Simulation summary

Q: What does DFT-PBEsol give for cubic ordered W₀.₅Mo₀.₅O₃ (Fm3̄m) (+2.4% biaxial strain in the (001) plane, other dimensions held)?
A: The strain energy Es is 24.92 meV atom⁻¹ and the average in-plane normal stress (+ tensile, − compressive) is 12.70 GPa.

Q: What does DFT-PBEsol give for orthorhombic NbO₄Ti (Pmma) (-2.25% uniaxial strain along [010])?
A: The strain energy Es is 1.493 meV atom⁻¹ and the σ_uniaxial (tensile > 0) is -1.148 GPa.

Task: estimate the MACE-MPA-0+D3(BJ) (machine-learned potential) result for stannite Cu2HgSnSe4 (I-42m) (+0.75% shear strain between [001] and [110]).
Answer: strain energy Es 0.100 meV atom⁻¹ and shear stress τ 0.176 GPa

Q: What does DFT-PBEsol give for a 2D sheet of CuO₂Sn (+1.6% uniaxial strain in its plane, at right angles to a shortest lattice vector, other dimensions held)?
A: The strain energy Es is 1.721 meV atom⁻¹ and the 2D uniaxial stress σ (positive in tension) is 1.167 N/m.

Task: estimate the PET-MAD-S 1.6 (machine-learned potential) result for orthorhombic Br₂CsISn (Amm2) (+2% uniaxial strain along [001]).
Answer: strain energy Es 1.228 meV atom⁻¹ and σ_uniaxial (tensile > 0) 0.465 GPa

Task: estimate the rigid-ion Morse (force field) result for tetragonal Ba₂O₆SnTi (P4/mmm) (-1.6% biaxial strain in the (100) plane).
Answer: strain energy Es 5.942 meV atom⁻¹ and average in-plane normal stress (+ tensile, − compressive) -4.558 GPa

Task: estimate the MACE-MPA-0 (machine-learned potential) result for pyrophanite (MnTiO3) (R-3) (-1% uniaxial strain along [0001]).
Answer: strain energy Es 0.740 meV atom⁻¹ and σ_uniaxial (tensile > 0) -2.075 GPa

Task: estimate the SevenNet-l3i5 (machine-learned potential) result for monoclinic CoMo₂Ru₃ (Cm) (+2.4% uniaxial strain along [010]).
Answer: strain energy Es 3.630 meV atom⁻¹ and σ_uniaxial (tensile > 0) 3.147 GPa

Q: What does DFT (r2SCAN) give for trigonal ordered Ge₀.₅Si₀.₅O₂ (P321) (+1% biaxial strain in the (0001) plane)?
A: The strain energy Es is 0.535 meV atom⁻¹ and the average in-plane normal stress (+ tensile, − compressive) is 0.665 GPa.

Task: estimate the DFT-PBE result for orthorhombic BRe₃ (Cmcm) (-1.6% uniaxial strain along [100]) (remark: doubtful).
Answer: strain energy Es 4.389 meV atom⁻¹

Q: What does DFT (r2SCAN) give for cubic BaBiHfNaO₆ (F4̄3m) (-2.25% uniaxial strain along [110])?
A: The strain energy Es is 4.992 meV atom⁻¹ and the σ_uniaxial (tensile > 0) is -4.976 GPa.

Task: estimate the GFN1-xTB (tight binding) result for tetragonal N₈Si₅Zr (I4̄) (-1.5% biaxial strain in the (001) plane).
Answer: strain energy Es 3.444 meV atom⁻¹ and average in-plane normal stress (+ tensile, − compressive) -3.354 GPa

Q: What does SevenNet-l3i5 (machine-learned potential) give for tetragonal O₂Zr (+1.2% biaxial strain in the (001) plane)?
A: The strain energy Es is 5.531 meV atom⁻¹ and the average in-plane normal stress (+ tensile, − compressive) is 6.222 GPa.

Q: What does MACE-MPA-0 (machine-learned potential) give for trigonal FeLi₂P₂S₆ (P312) (+1% biaxial strain in the (0001) plane)?
A: The strain energy Es is 1.197 meV atom⁻¹ and the average in-plane normal stress (+ tensile, − compressive) is 0.993 GPa.

Q: What does GFN1-xTB (tight binding) give for GaN (+3.6% biaxial strain in the (11-20) plane)?
A: The strain energy Es is 19.67 meV atom⁻¹ and the average in-plane normal stress (+ tensile, − compressive) is 6.420 GPa.

Task: estimate the BKS (force field) result for hexagonal O₂Si (P6₂22) (+1.5% uniaxial strain along [1-100]).
Answer: strain energy Es 1.310 meV atom⁻¹ and σ_uniaxial (tensile > 0) 2.058 GPa